Simulation summary

Calculations on rhombohedral Cs3RhF6 in R-3 with DFT (r2SCAN) yield an elastic constant C11 of 44.92 GPa, an elastic constant C12 of 31.75 GPa, an elastic constant C13 of 26.95 GPa, an elastic constant C33 of 44.36 GPa and an elastic constant C44 of 9.91 GPa.
Calculations on Fe2AlGe in P4/mmm with DFT-PBEsol yield an elastic constant C11 of 379.2 GPa, an elastic constant C12 of 106.1 GPa, an elastic constant C13 of 151.6 GPa, an elastic constant C33 of 339.3 GPa, an elastic constant C44 of 133.6 GPa and a Poisson's ratio (Hill average) of 0.269.
With DFT-PBEsol, we obtain for trigonal SrBaPCl in P3m1 an elastic constant C11 of 47.29 GPa, an elastic constant C12 of 16.73 GPa, an elastic constant C13 of 19.66 GPa, an elastic constant C33 of 58.18 GPa and an elastic constant C44 of -1.75 GPa.
Calculations on tetragonal AgCuZn4 in P4/mmm with DFT-PBEsol (remark: doubtful: the cell is unstable against strain in DFT) yield an elastic constant C11 of 62.45 GPa, an elastic constant C12 of 103.1 GPa, an elastic constant C13 of 77.94 GPa, an elastic constant C33 of 117.6 GPa and an elastic constant C44 of 35.89 GPa.